DFT results

| Formula | Case | Method | Remark | Bader charge of O (ground state) [e] | Bader charge of O (with the core hole, counting its charge) [e] | Adsorbate's gain of Bader electrons with the core hole (which overstates the charge transfer) |
|---|---|---|---|---|---|---|
| dehydrated amorphous SiO2 surface exposing strained silicon atoms and bearing 1.4 free OH groups per square nanometer | O atom (in C2F3O2; bonded to C) of reacted CF3COOH (split into C2F3O2 (on Si) and H (on O)), 0.69 nm⁻² coverage | r2SCAN on r2SCAN+rVV10 geometries | one small patch, and a learned potential made the glass; the surface is metastable, as it has a lower form; other products may be lower | -1.15 | -0.64 | 0.09 |